formula	symmetry	case	theory	remark	result
tetragonal Cs₂CuPdCl₆	I4/mmm	-	r²SCAN	-	Weiss constant θ 51 K
monoclinic YMgFe	C2/m	-	r²SCAN + spin-orbit coupling	-	magnetocrystalline anisotropy constant 0.071 MJ/m³; MCA energy 0.030 meV per magnetic atom; anisotropy field Ba 0.52 T; magnetic hardness parameter √(K/(μ₀M_s²)) 0.88; BH_max limit 23 kJ/m³
hexagonal ScAl₃C₃	P6₃/mmc	free holes	r²SCAN + spin-orbit coupling	The undoped crystal's own electrons and holes change the coefficient by 10 μV/K or more up to 10¹⁹ per cm³ at 600 K and up to 10²⁰ at 900 K, and the second set's often at heavier doping and lower temperature too. Those values, of which some even have their sign reversed, hang on the gap, and on giving electrons and holes the same relaxation time. r2SCAN usually makes a gap too narrow. HSE06 gives these bands a gap of 0.74 eV	Seebeck coefficient at 900 K and a carrier concentration of 1e+18 cm⁻³ -39 μV/K; Seebeck coefficient at 900 K and a carrier concentration of 1e+19 cm⁻³ 43 μV/K
orthorhombic Th₄Pt₃Au	Imm2	Au-197 Mossbauer data	r²SCAN	-	quadrupole splitting (QS) at the Au site 1.65 mm/s; Vzz at the Au nucleus 15.1 ×10²¹ V/m²; Au quadrupolar asymmetry parameter ηQ 0.43
trigonal sodium hexachlororhodate(III)	P3̄1c	conduction electrons	r²SCAN + spin-orbit coupling	The electrons are so heavy that they may hop rather than move in bands, which the calculation assumes	Seebeck coefficient at 300 K and a carrier concentration of 1e+21 cm⁻³ -131 μV/K
Ba2IrPdN	P4/mmm	-	r²SCAN+rVV10	-	abs(CQ) for Ir 1319 MHz; highest Ir NQR frequency 660 MHz
monoclinic Cs₃Y(PO₄)₂	P2₁	Mg incorporated on the Y sublattice (Mg_{Y}), 2a site (0.34, 0.79, 0.34), most favorable growth conditions for the defect	r²SCAN with HSE06 band edges	further charges may be stable	midgap formation energy -0.17 eV
ZrFeIrAl	F-43m	-	r²SCAN	-	m*_pol (electron) 0.53 m_0
Cu2Ga2TeSe3	C2	-	r²SCAN	-	RMS atomic displacement (Cu, a axis, 298 K) 0.123 Å; r.m.s. amplitude of vibration of copper parallel to the b axis at 298 K 0.127 Å; root mean square atomic displacement (Cu, ∥ c, 298 K) 0.125 Å; RMS atomic displacement (Ga, a axis, 298 K) 0.099 Å; r.m.s. amplitude of vibration of gallium parallel to the b axis at 298 K 0.101 Å; root mean square atomic displacement (Ga, ∥ c, 298 K) 0.101 Å
rhombohedral Li₂SrMnCl₆	R3	-	r²SCAN + spin-orbit coupling	-	magnetocrystalline anisotropy constant -0.0010 MJ/m³; MCA energy -0.0015 meV per magnetic atom
cubic BaZn₃Sn₄O₁₂	Im3̄	Sn-on-Zn antisite (Sn_{Zn}), growth conditions giving the lowest defect formation energy	r²SCAN with HSE06 band edges	further charges may be stable	defect formation energy ΔHD,q (q = 0, EF = EV) 0.53 eV
c-indium oxide	-	Fe incorporated on the In sublattice (Fe_{In}), 8a position with (x, y, z) = (0, 0, 0)	r²SCAN with HSE06 band edges	-	zero-phonon line energy E_ZPL for capture of a hole by the defect with charge 0 1.38 eV
tetragonal BaAu₄Ge₃	P4/mmm	-	r²SCAN	-	abs(CQ) for Au 124 MHz; highest Au NQR frequency 62.5 MHz
La3PuO4Cl4	Pmm2	-	r²SCAN	-	calculated band gap with SOC 0.68 eV
scheelite calcium tungstate	-	W interstitial (Wᵢ)	r²SCAN with HSE06 band edges	further charges may be stable	classical energy barrier to non-radiative electron capture by the defect in charge state +3 1.35 eV
rhombohedral K₂Na₂HgAs₂	R3̄m	-	r²SCAN+rVV10	-	Vzz at the Hg nucleus -70.0 ×10²¹ V/m²; Hg quadrupolar asymmetry parameter ηQ 0.00; abs(CQ) for Hg 655 MHz; highest Hg NQR frequency 328 MHz
chalcopyrite CuBSe₂	I4̄2d	Mg incorporated on the Cu sublattice (Mg_{Cu})	r²SCAN with HSE06 band edges	-	(1−/1+) transition level above the valence band 1.86 eV; (1−/1+) transition level below the conduction band 0.53 eV
Cs2UO2Cl4	C2/m	at 300 K	r²SCAN+rVV10	-	heat-carrier mean free path (median) 6.7 nm; median heat-carrier lifetime 4.7 ps
tetragonal Ti₂VPd	P4/mmm	-	r²SCAN	With all its spins parallel, the crystal lies 17 meV per spin above this order in r2SCAN, which is far more than in the model. So its spins don't follow the model, and none of these values can be relied on	Weiss constant θ 102 K
tetragonal CaSnS₂F	P4/nmm	-	r²SCAN + spin-orbit coupling	The undoped crystal's own electrons and holes change the coefficient by 10 μV/K or more up to 10²¹ per cm³ at 300 K, up to 10²¹ at 600 K and up to 10²¹ at 900 K, and the second set's often at heavier doping and lower temperature too. Those values, of which some even have their sign reversed, hang on the overlap, and on giving electrons and holes the same relaxation time. r2SCAN can close a real gap	intrinsic Seebeck coefficient at 900 K with DOS scattering -1 μV/K
rhombohedral Mg₃Si₉B₃₆C	R3m	for T = 300 K	r²SCAN	-	median group speed of heat-conducting phonon modes 2.4 km s⁻¹
rhombohedral HfZr₂Fe₉	R3̄m	-	r²SCAN + spin-orbit coupling	-	orbital magnetic moment of hafnium with spins along c -0.039 Bohr magnetons; orbital magnetic moment of zirconium with spins along c -0.017 Bohr magnetons; Hf orbital moment for magnetization along the a axis -0.043 Bohr magnetons; Zr orbital moment for magnetization along the a axis -0.023 Bohr magnetons
BeO(101̄0) with an InP(100) overlayer	-	-	r²SCAN+rVV10	-	shortest film–substrate distance 2.21 Å
tetragonal Fe₆RhPt	P4/mmm	-	r²SCAN + spin-orbit coupling	-	magnetocrystalline anisotropy constant -0.30 MJ/m³; MCA energy -0.032 meV per magnetic atom